Computed values

- CdZnTe$_{2}$(001) [zincblende (100)] covered by Al(100): r2SCAN+rVV10 (remark: this method failed a lab check: work of separation) W$_{sep}$ 0.59 J/m^2